- stillwellite-type LaSiBO5 in P3_1, H_{i}, at the allowed chemical potentials that minimize its formation energy: r²SCAN with HSE06 band edges energy of formation for net charge +1 with the electron chemical potential at the VBM -1.86 eV, energy of formation for net charge -1 with the electron chemical potential at the VBM 6.26 eV
- KAgHfTe2Se in P2_1/m, Sr_{Ag}, at the allowed chemical potentials that minimize its formation energy: r²SCAN+rVV10 with HSE06 band edges energy of formation for net charge +1 with the electron chemical potential at the VBM 2.26 eV, energy of formation for net charge 0 with the electron chemical potential at the VBM 2.85 eV
- Ba3In2O6 (barium indium oxide) in I4/mmm, V_{O}, 8g site at (0, 0.5, 0.08), under growth conditions most favorable to the defect: r²SCAN with HSE06 band edges energy of formation for net charge +2 with the electron chemical potential at the VBM -3.08 eV
- ZrOS in P213, Fe on Zr's site, in the growth that favours it most: r²SCAN with HSE06 band edges energy of formation for net charge +3 with the electron chemical potential at the VBM 2.31 eV, energy of formation for net charge +2 with the electron chemical potential at the VBM 2.35 eV, energy of formation for net charge +1 with the electron chemical potential at the VBM 3.18 eV, energy of formation for net charge 0 with the electron chemical potential at the VBM 3.43 eV, energy of formation for net charge -1 with the electron chemical potential at the VBM 3.99 eV, energy of formation for net charge -2 with the electron chemical potential at the VBM 6.37 eV